Computed values

r2SCAN meta-GGA predicts that one O atom captured by the Ta monovacancy in tantalum disilicide (space group P6_222, #180) (remark: not checked against measurements) has a log₁₀ cv for 50% O trapping at 100 °C (cv in vacancies per host atom) of -24.9, a log₁₀ cv for 50% O trapping at 400 °C (cv in vacancies per host atom) of -14.1 and a log₁₀ cv for 50% O trapping at 800 °C (cv in vacancies per host atom) of -9.0. PBEsol on rescaled r2SCAN geometries gives O trapped at a vacancy of B in HfB2 (space group P6/mmm) (remark: not checked against measurements) a log₁₀ cv for 50% O trapping at 100 °C (cv in vacancies per host atom) of -42.2, a log₁₀ cv for 50% O trapping at 400 °C (cv in vacancies per host atom) of -23.7 and a log₁₀ cv for 50% O trapping at 800 °C (cv in vacancies per host atom) of -15.2.